With r2SCAN, we obtain for Na incorporated on the vanadium sublattice in vanadium aluminum carbide [No. 194] a μ(Na) of 0 μ_B, a relaxation volume ΔV_rel of 8.0 Å3, a shortest Na-C interatomic distance of 2.24 Å, a shortest Na-Al interatomic distance of 2.66 Å and a shortest Na-V interatomic distance of 2.91 Å.